DFT results

non-crystalline SiO2 with 4.1 surface OH groups per square nanometer, WCl5 adsorbed on a full inhibitor layer of acetic acid (bound by AcOH + OH* → C2H3O2* + H2O; 3.4 per nm²), less one molecule per cell,, 1.45 nm² periodic slab, gas held at 10 Pa
functional: transition-state theory on rev-vdW-DF2//r2SCAN+rVV10
remark: not checked against measurements; one patch of a glass that a learned potential made; the slab has a lower form; with estimated vibrations
log10 of the equilibrium fractional coverage of the molecular (non-dissociated) precursor state at 400 °C, ignoring its reactions: -5.8

amorphous Si3N4 film surface with NH2 and NH site densities of 4.3 and 4.3 nm⁻², respectively, Mo(CO)6 adsorbed on a full inhibitor layer of acetylacetone (enol) (bound by Hacac + NH2* → C5H7O2* + NH3; 3.4 per nm²), 1.16 nm² periodic slab, gas held at 10 Pa
functional: transition-state theory on HSE06-D3(BJ)//r2SCAN+rVV10
remark: not checked against measurements; one patch of a glass that a learned potential made; the slab has a lower form; with estimated vibrations
log10 of the equilibrium fractional coverage of the molecular (non-dissociated) precursor state at 250 °C, ignoring its reactions: -8.5

bare W(110) surface, isopropoxodimethylaluminium adsorbed on a full inhibitor layer of acetic acid (bound by AcOH → C2H3O2* + ½ H2; 7.4 per nm²), 1.48 nm² periodic slab, gas held at 10 Pa
functional: transition-state theory on optB88-vdW//r2SCAN+rVV10
remark: not checked against measurements; with estimated vibrations
log10 of the equilibrium fractional coverage of the molecular (non-dissociated) precursor state at 250 °C, ignoring its reactions: -1.1

non-crystalline HfO2 with 6.7 surface OH groups per square nanometer, HfCl4 adsorbed on a full inhibitor layer of ethanol (bound by EtOH + OH* → C2H5O* + H2O; 5.9 per nm²), less one molecule per cell,, 1.19 nm² periodic slab, gas held at 10 Pa
functional: transition-state theory on HSE06-D3(BJ)//r2SCAN+rVV10
remark: not checked against measurements; it binds more strongly between the inhibitors; one patch of a glass that a learned potential made; rates may be too high at low temperature; with estimated vibrations
log10 of the equilibrium fractional coverage of the molecular (non-dissociated) precursor state at 250 °C, ignoring its reactions: -5.6

amorphous TiO2 with 4.1 OH per nm², MoO2Cl2 adsorbed on a full inhibitor layer of bis(dimethylamino)dimethylsilane (bound by SiMe2(NMe2)2 + H* → SiC4H12N* + C2H7N; 2.0 per nm²), 1.46 nm² cell, gas at 10 Pa
functional: transition-state theory on r2SCAN+rVV10
remark: not checked against measurements; one patch of a glass that a learned potential made; with estimated vibrations
log10 of the equilibrium fractional coverage of the molecular (non-dissociated) precursor state at 400 °C, ignoring its reactions: -4.1

bare Cu(111) surface, isopropoxodimethylaluminium adsorbed on a full inhibitor layer of acetic acid (bound by AcOH → C2H3O2* + ½ H2; 6.7 per nm²), 1.48 nm² periodic slab, gas held at 10 Pa
functional: transition-state theory on r2SCAN+rVV10
remark: not checked against measurements; the inhibitors move aside, over an unknown barrier; with estimated vibrations
log10 of the equilibrium fractional coverage of the molecular (non-dissociated) precursor state at 250 °C, ignoring its reactions: -7.0

bare Mo(110) surface, bis(cyclopentadienyl)dihydridomolybdenum adsorbed on a full inhibitor layer of acetic acid (bound by AcOH → C2H3O* + O* + ½ H2; 3.9 per nm²), less one molecule per cell,, 1.54 nm² periodic slab, gas held at 10 Pa
functional: transition-state theory on optB88-vdW//r2SCAN+rVV10
remark: not checked against measurements; with estimated vibrations
log10 of the equilibrium fractional coverage of the molecular (non-dissociated) precursor state at 250 °C, ignoring its reactions: -0.8

pristine C54-TiSi2(001), tetrakis(dimethylamido)hafnium adsorbed on a full inhibitor layer of butylphosphonic acid (bound by BuPO3H2 → PC4H10O3* + H*; 3.8 per nm²), 1.57 nm² periodic slab, gas held at 10 Pa
functional: transition-state theory on optB88-vdW//r2SCAN+rVV10
remark: not checked against measurements; the slab has a lower form; with estimated vibrations
log10 of the equilibrium fractional coverage of the molecular (non-dissociated) precursor state at 250 °C, ignoring its reactions: -5.1

hydroxylated m-ZrO2(-111) slab carrying 4.5 bridging OH per nm², tricarbonyl(trimethylenemethane)ruthenium adsorbed on a full inhibitor layer of acetic acid (bound by AcOH + OH* → C2H3O2* + H2O; 4.5 per nm²), less one molecule per cell,, 1.33 nm² periodic slab, gas held at 10 Pa
functional: transition-state theory on rev-vdW-DF2//r2SCAN+rVV10
remark: not checked against measurements; with estimated vibrations
log10 of the equilibrium fractional coverage of the molecular (non-dissociated) precursor state at 250 °C, ignoring its reactions: -7.4

bare Ru(0001) surface, bis(ethylcyclopentadienyl)ruthenium adsorbed on a full inhibitor layer of thiophene (bound by thiophene → C4H4S*; 2.5 per nm²), less one molecule per cell,, 1.57 nm² periodic slab, gas held at 10 Pa
functional: transition-state theory on r2SCAN+rVV10
remark: not checked against measurements; with estimated vibrations
log10 of the equilibrium fractional coverage of the molecular (non-dissociated) precursor state at 250 °C, ignoring its reactions: -3.5

bare (100) face of TiN, MoCl5 adsorbed on a full inhibitor layer of hexanethiol (bound by HexSH → C6H13S* + ½ H2; 5.6 per nm²), 1.78 nm² periodic slab, gas held at 10 Pa
functional: transition-state theory on r2SCAN+rVV10
remark: not checked against measurements; the adsorbed precursor is ionized, so this holds only at about one per cell; with estimated vibrations
log10 of the equilibrium fractional coverage of the molecular (non-dissociated) precursor state at 400 °C, ignoring its reactions: -7.5

fully H-covered 4H-SiC(0001) with one adatom on each top Si site, Mo(CO)6 adsorbed, 0.98 nm² periodic slab, gas held at 10 Pa
functional: transition-state theory on HSE06-D3(BJ)//r2SCAN+rVV10
remark: not checked against measurements; on the hexagonally stacked one of this polytype's two terraces
log10 of the equilibrium fractional coverage of the molecular (non-dissociated) precursor state at 250 °C, ignoring its reactions: -9.2

amorphous Ta2O5 with 4.7 OH per nm², HfCl4 adsorbed on a full inhibitor layer of butanethiol (bound by BuSH + OH* → C4H9S* + H2O; 3.1 per nm²), less one molecule per cell,, 1.27 nm² cell, gas at 10 Pa
functional: transition-state theory on rev-vdW-DF2//r2SCAN+rVV10
remark: not checked against measurements; one patch of a glass that a learned potential made; the slab has a lower form; with estimated vibrations
log10 of the equilibrium fractional coverage of the molecular (non-dissociated) precursor state at 250 °C, ignoring its reactions: 0.0

Cu2O(100) with 5.6 bridging OH per nm² (a model of copper's native oxide), (1,3-cyclohexadiene)(p-cymene)ruthenium adsorbed, 1.43 nm² cell, gas at 10 Pa
functional: transition-state theory on optB88-vdW//r2SCAN+rVV10
remark: not checked against measurements; crowded by its periodic images
log10 of the equilibrium fractional coverage of the molecular (non-dissociated) precursor state at 250 °C, ignoring its reactions: -2.2

non-crystalline Al2O3 with 7.2 surface OH groups per square nanometer, (dimethylamino)trimethylsilane adsorbed, 1.11 nm² periodic slab, gas held at 10 Pa
functional: transition-state theory on r2SCAN+rVV10
remark: not checked against measurements; one patch of a glass that a learned potential made; the slab has a lower form
log10 of the equilibrium fractional coverage of the molecular (non-dissociated) precursor state at 250 °C, ignoring its reactions: -5.9

clean silicon (100) surface with p(2×2) ordering of buckled dimers, SiHCl3 adsorbed, 1.18 nm² periodic slab, gas held at 10 Pa
functional: transition-state theory on optB88-vdW//r2SCAN+rVV10
remark: not checked against measurements
log10 of the equilibrium fractional coverage of the molecular (non-dissociated) precursor state at 250 °C, ignoring its reactions: -7.4

bare Pt(111) surface, MoCl5 adsorbed on a full inhibitor layer of acetylacetone (enol) (bound by Hacac → C5H7O2* + ½ H2; 2.4 per nm²), 1.67 nm² periodic slab, gas held at 10 Pa
functional: transition-state theory on rev-vdW-DF2//r2SCAN+rVV10
remark: not checked against measurements; with estimated vibrations
log10 of the equilibrium fractional coverage of the molecular (non-dissociated) precursor state at 400 °C, ignoring its reactions: -9.6